Computed values

Compound	Symmetry	Method	Result
Cu3Ti(110) surface	P4/nmm, #129	DFT-r2SCAN	surface energy σ 1.81 J m-2
β-ZnNi(110) surface	Pm-3m, #221	r2SCAN+rVV10	vacuum work function 4.92 eV
AuScGe	P63mc, #186	DFT-PBEsol	bulk modulus K 114 GPa
CuLiO2	C2/m, #12	DFT-r2SCAN	D_calc 4.58 g/cm3; energy relative to competing phases 26 meV/atom; cohesive energy 4.04 eV/atom